orthorhombic LaFeO3 in Pnma / HSEsol (remark: in its own antiferromagnetic order) / net moment 0.00 μB per atom [expt.: saturation moment per atom = 0.0088 μB (orthorhombic perovskite, single crystal, in a saturating field, weak ferromagnetic moment of canted antiferromagnet, bulk)]